Calculated properties

Compound; Symmetry; Case; Method; Remark; Result
MgZnO2; C2/m; -2.4% uniaxial strain along [100]; rigid-ion Morse (force field); -; "energy relative to the unstrained cell 4.755 meV/atom; uniaxial stress, positive in tension -6.724 GPa"
MgZn3O4; I-42m; -1.5% biaxial strain in the (100) plane; PET-OMat-S+D3(BJ) (machine-learned potential); -; "energy relative to the unstrained cell 1.737 meV/atom; mean in-plane stress, positive in tension -1.594 GPa"
trigonal C₇GeSn₈; P3m1; biaxial ε∥ = +0.8%, (0001) plane; rev-vdW-DF2; doubtful; energy relative to the unstrained cell 1.581 meV/atom
hexagonal GeSb4Te7; P-3m1; -1% uniaxial strain along [0001]; LDA; -; "energy relative to the unstrained cell 0.418 meV/atom; uniaxial stress, positive in tension -0.445 GPa"
hexagonal CCaNa₄S; P6̄m2; shear strain of +1.5% between the [112̄0] and [0001] directions; GGA-PBEsol; -; "energy relative to the unstrained cell 0.136 meV/atom; shear stress 0.134 GPa"
tetragonal As₂Ba₂O₂Zn₃; I4/mmm; ε_biax = +3% in the (100) plane, all other strains zero; PBEsol+D3; -; "energy relative to the unstrained cell 16.58 meV/atom; mean in-plane stress, positive in tension 4.445 GPa"
rhombohedral GeS₄Sb₂; R3m; biaxial ε∥ = -1.5%, (0001) plane; rev-vdW-DF2; -; "energy relative to the unstrained cell 3.553 meV/atom; mean in-plane stress, positive in tension -1.574 GPa"
rhombohedral As₃In₄P; R3m; biaxial ε∥ = +4.5%, (0001) plane; GGA-PBEsol; -; "energy relative to the unstrained cell 37.70 meV/atom; mean in-plane stress, positive in tension 4.594 GPa"
rhombohedral BiCl₆Li; R3̄; [0001] axis strained uniaxially by -1%; GGA-PBEsol; -; "energy relative to the unstrained cell 0.267 meV/atom; uniaxial stress, positive in tension -0.273 GPa"
rhombohedral CdSe₂Zn; R3m; biaxial ε∥ = +3%, (0001) plane; GGA-PBEsol; -; "energy relative to the unstrained cell 12.71 meV/atom; mean in-plane stress, positive in tension 2.776 GPa"
orthorhombic FeNiPt₂; Cmmm; biaxial ε∥ = +2%, (001) plane; GGA-PBEsol; doubtful; energy relative to the unstrained cell 13.46 meV/atom
rhombohedral Co₃NiSi₈; R3̄m; ε_biax = +3% in the (0001) plane, all other strains zero; GFN1-xTB (tight binding); -; "energy relative to the unstrained cell 24.03 meV/atom; mean in-plane stress, positive in tension 8.314 GPa"
monoclinic FeZn₁₃; C2/m; ε_biax = +2% in the (001) plane, all other strains zero; GGA-PBE; doubtful; energy relative to the unstrained cell 5.918 meV/atom
orthorhombic Ni₅Pt; Pmmm; [001] axis strained uniaxially by -3%; PET-OMat-S (machine-learned potential); -; "energy relative to the unstrained cell 8.276 meV/atom; uniaxial stress, positive in tension -8.077 GPa"
cubic Al₃BSb₄; P4̄3m; -3% [001] uniaxial strain, lateral dimensions fixed; GGA-PBE; -; "energy relative to the unstrained cell 6.872 meV/atom; uniaxial stress, positive in tension -2.755 GPa"
rhombohedral Al₂PSb; R3m; biaxial ε∥ = -0.8%, (0001) plane; GGA-PBEsol; -; "energy relative to the unstrained cell 1.361 meV/atom; mean in-plane stress, positive in tension -1.113 GPa"